Simulation summary

crystal  symmetry  case  theory  remark  result
tetragonal InSn  I4₁/amd  -  SOGGA  -  DOS within ~0.2 eV of E_F 0.473 states/eV per atom; ⟨v_F⟩ 12.21 10⁵ m/s
ScRhPtPd  Pmmm  -  HSEsol+SOC  -  DOS within ~0.2 eV of E_F 0.722 states/eV per atom; ⟨v_F⟩ 4.636 10⁵ m/s
cubic Mo₃Pb  Pm-3n  in the unit cell of Mo₃Sn  DFT-PBEsol  -  DOS within ~0.2 eV of E_F 0.622 states/eV per atom
CaF2-type cobalt disilicide  -  -1% strain applied along the [111] axis  r2SCAN-L  -  DOS within ~0.2 eV of E_F 0.344 states/eV per atom; ⟨v_F⟩ 7.394 10⁵ m/s; E(ε) − E(0) 1.120 meV per atom; uniaxial stress (tension positive) -2.632 GPa
orthorhombic Hf₃MoCN₃  Amm2  -  DFT (LDA)  -  DOS within ~0.2 eV of E_F 0.329 states/eV per atom
cubic CrMn₂Ga  Fm-3m  +2.4% (001) biaxial strain, out-of-plane dimension fixed  DFT-r2SCAN  doubtful: the run may have ended in a false, metastable or unconverged electronic or spin state  DOS within ~0.2 eV of E_F 0.911 states/eV per atom; ⟨v_F⟩ 3.636 10⁵ m/s; spin polarization near the Fermi level -40.51 %; largest atomic spin magnetic moment 3.888 μB; E(ε) − E(0) 0.899 meV per atom; direction-averaged in-plane stress σ_ip (positive for tension) -0.868 GPa
rhombohedral RbRhF₆  R-3m  -  DFT-PBEsol  -  DOS within ~0.2 eV of E_F 0.897 states/eV per atom; spin polarization near the Fermi level -100 %; modulus of rigidity (Hill average) 6.36 GPa; Young's modulus (Voigt–Reuss–Hill average) 16.75 GPa; elastic modulus C11 27.76 GPa; elastic modulus C12 12.41 GPa
rhombohedral V₄Mo  R-3m  P = 4 GPa  r2SCAN+SOC  -  DOS within ~0.2 eV of E_F 1.343 states/eV per atom
CaCu  Pm-3m  -  LDA (VWN)  -  DOS within ~0.2 eV of E_F 0.764 states/eV per atom; ⟨v_F⟩ 5.926 10⁵ m/s; Drude plasma energy ħω_p averaged over directions 6.301 eV; ρ × λ (directional average) 8.811 10⁻¹⁶ Ω m²
MgPtPd2  P4/mmm  -  DFT-PBEsol  -  DOS within ~0.2 eV of E_F 0.959 states/eV per atom; modulus of rigidity (Hill average) 59.88 GPa; Young's modulus (Voigt–Reuss–Hill average) 160.8 GPa; elastic modulus C11 214.8 GPa; elastic modulus C12 138.8 GPa; elastic modulus C13 151.2 GPa
tetragonal Mo₃W₂Al  P4/mmm  -  WC  -  DOS within ~0.2 eV of E_F 0.947 states/eV per atom
tetragonal LaPdBi₂  P4/nmm  -  DFT (LDA)  -  DOS within ~0.2 eV of E_F 0.663 states/eV per atom
tetragonal BeCdGe₂Bi₄  I-4  -  DFT-r2SCAN  -  DOS within ~0.2 eV of E_F 0.087 states/eV per atom
rhombohedral Mg₂Zn₃Al  R-3m  (0001) biaxial strain, ε = +0.8%  N12  -  DOS within ~0.2 eV of E_F 0.325 states/eV per atom; E(ε) − E(0) 0.595 meV per atom; direction-averaged in-plane stress σ_ip (positive for tension) 1.050 GPa
MoRuNi2  I4/mmm  -  DFT-HSE06  -  DOS within ~0.2 eV of E_F 0.844 states/eV per atom; ⟨v_F⟩ 3.896 10⁵ m/s
IrRh  Pmmn  -  DFT-r2SCAN  -  DOS within ~0.2 eV of E_F 1.056 states/eV per atom; Drude plasma energy ħω_p averaged over directions 8.842 eV; ρ × λ (directional average) 4.323 10⁻¹⁶ Ω m²